{"compound": "clean Al(111)", "system": "band of the bend of CH bonded to two C (the 6th highest in wavenumber of 6 such; 2 modes per cell) at the reacting site after the step RuCp2 → Ru(C5H5)* + C5H5*, computational cell 1.1 nm² in area", "method": "PBEsol", "remark": "not checked against measurements; the product may have lower forms", "infrared intensity I_⊥ (per cell, field perpendicular to the surface plane) [km/mol]": 36}
{"compound": "hydroxylated (001)-oriented monoclinic ZrO2 surface with 7.5 × 10¹⁴ bridging OH/cm²", "system": "band of the O-H stretch of OH bonded to Mo and two Zr (one mode per cell) at the reacting site after the step O-H* + MoO2Cl2 → O-MoO2Cl* + HCl, computational cell 1.1 nm² in area", "method": "PBEsol", "remark": "not checked against measurements; the product may have lower forms", "infrared intensity I_⊥ (per cell, field perpendicular to the surface plane) [km/mol]": 7.4}
{"compound": "β-Ga2O3(010) with no adsorbed species", "system": "band of the skeletal bend at N bonded to two C and two Ga (mixed with the Ga-N stretch of N bonded to two C and two Ga; skeletal bend at Ga bonded to N and three O; one mode per cell) at the reacting site after the step SiMe3(NMe2) → SiMe3* + NMe2*, computational cell 1.4 nm² in area", "method": "PBEsol", "remark": "not checked against measurements; the product may have lower forms; rough, from few k-points", "in-plane IR intensity per cell (x + y) [km/mol]": 29}
{"compound": "α-cristobalite SiO2(101) with 4.9 single silanols per nm²", "system": "band of the antisymmetric C-H stretch of CH3 bonded to C (4 modes per cell) at the reacting site after the step O-HfCl3* + iPrOH → O-HfCl2(OiPr)* + HCl (earlier: HfCl4 binds at O-H and loses Cl as HCl), 1.6 nm² cell", "method": "PBEsol", "remark": "not checked against measurements; another conformer than in r2SCAN+rVV10; the product may have lower forms; rough, from few k-points", "in-plane IR intensity per cell (x + y) [km/mol]": 36}
{"compound": "β-Si3N4(0001) (NH2: 6.0 nm⁻², NH: 6.0 nm⁻²)", "system": "band of the rock of CH2 bonded to two C (the higher in wavenumber of 2 such; one mode per cell) at the reacting site after the step Ru(chd)(CO)3 → Ru(chd)(CO)2* + CO (chd = 1,3-cyclohexadiene), computational cell 1.5 nm² in area", "method": "r²SCAN+rVV10", "remark": "not checked against measurements; the product may have lower forms", "infrared intensity I_⊥ (per cell, field perpendicular to the surface plane) [km/mol]": 0.0}
{"compound": "amorphous InGaZnO4 with 6.9 OH per nm²", "system": "band of the antisymmetric deformation of CH3 bonded to Si (4 modes per cell) at the reacting site after the step O-H* + O-SiMe2(NMe2)* → (O)2SiMe2* + HNMe2 (earlier: SiMe2(NMe2)2 binds at O-H and loses NMe2 as HNMe2), 1.2 nm² cell", "method": "PBEsol", "remark": "not checked against measurements; one small patch, and a learned potential made the glass; the product may have lower forms", "infrared intensity I_⊥ (per cell, field perpendicular to the surface plane) [km/mol]": 2.5}
{"compound": "Si(001)-(2×1) slab with the remaining surface sites passivated by hydrogen", "system": "band of the Si-H stretch of SiH bonded to three Si (one mode per cell) at the reacting site after the step Ge2H6(g) → Ge2H5* + H* (at the two atoms of one dimer (bare Si and bare Si)), computational cell 2.4 nm² in area", "method": "r²SCAN+rVV10", "remark": "not checked against measurements; the product may have lower forms", "infrared intensity I_⊥ (per cell, field perpendicular to the surface plane) [km/mol]": 25}
{"compound": "amorphous HfO2 with 6.7 OH per nm²", "system": "band of the bend of OH bonded to two Hf (the 3rd highest in wavenumber of 5 such; one mode per cell) at the reacting site before the step O-HfCl3* + H2O → O-HfCl2(OH)* + HCl (earlier: HfCl4 binds at O-H and loses Cl as HCl), 1.2 nm² cell", "method": "r²SCAN+rVV10", "remark": "not checked against measurements; one small patch, and a learned potential made the glass", "infrared intensity I_⊥ (per cell, field perpendicular to the surface plane) [km/mol]": 49}
{"compound": "pristine GaN(10-10)", "system": "band of the skeletal bend at N bonded to two C and Ga (mixed with the Ga-N stretch of N bonded to two C and Ga; skeletal bend at Ga bonded to four N; one mode per cell) at the reacting site after the step SiMe3(NMe2) → SiMe3* + NMe2*, computational cell 1.0 nm² in area", "method": "rev-vdW-DF2", "remark": "not checked against measurements; the product may have lower forms", "infrared intensity I_⊥ (per cell, field perpendicular to the surface plane) [km/mol]": 2.7}
{"compound": "clean Ru(0001)", "system": "band of the antisymmetric Mo-Cl stretch of Cl bonded to Mo and Ru (one mode per cell) at the reacting site after the step MoCl4* → MoCl3* + Cl* (earlier: MoCl5 dissociates at its bond to Cl), computational cell 1.0 nm² in area", "method": "rev-vdW-DF2", "remark": "not checked against measurements; the product may have lower forms", "infrared intensity I_⊥ (per cell, field perpendicular to the surface plane) [km/mol]": 0.9}
{"compound": "bare Mo(110)", "system": "band of the C-H stretch of CH3 bonded to N (the lower in wavenumber of 2 such; 2 modes per cell) at the reacting site before the step NMe2* + H* → HNMe2 (earlier: HNMe2 dissociates at a bond to H), 1.1 nm² cell", "method": "PBEsol", "remark": "not checked against measurements", "infrared intensity I_⊥ (per cell, field perpendicular to the surface plane) [km/mol]": 11}
{"compound": "pristine α-Al2O3(0001)", "system": "band of the antisymmetric Al-O stretch of O bonded to three Al and Hf (mixed with the Al-O stretch of O bonded to three Al and Hf; Hf-O stretch of O bonded to three Al and Hf; the lower in wavenumber of 2 such; one mode per cell) at the reacting site before the step HfCl3* → HfCl2* + Cl* (earlier: HfCl4 dissociates at its bond to Cl), computational cell 1.4 nm² in area", "method": "r²SCAN+rVV10", "remark": "not checked against measurements; other bonds also changed, which the equation doesn't show", "infrared intensity I_⊥ (per cell, field perpendicular to the surface plane) [km/mol]": 94}